DD-PBE0 on HSE06 geometries predicts that boron substituting for aluminum adjacent to sulfur substituting for nitrogen in AlN (charge 0, spin 1/2, about Cs symmetry, nucleus: Al with 4 N at 1.90 to 1.93 Å, 3.12 Å from the atom with the most spin, mean of 2 alike) (remark: this charge is never the stable one; the isotropic part lacks core polarization) has an isotropic ²⁷Al hyperfine coupling a of 26.0 MHz and an axial ²⁷Al hyperfine coupling b (A∥ = a + 2b) of 1.69 MHz.

DD-PBE0 on HSE06 geometries gives carbon substituting for oxygen adjacent to silicon substituting for aluminum in α-Al₂O₃ (R3̄c) (charge +2, spin 1/2, about C1 symmetry, nucleus: Al with 5 O at 1.84 to 1.98 Å and 1 C at 2.09 Å, 2.09 Å from the atom with the most spin) (remark: the isotropic part lacks core polarization) an isotropic ²⁷Al hyperfine coupling a of 30.2 MHz and an axial ²⁷Al hyperfine coupling b (A∥ = a + 2b) of 6.29 MHz.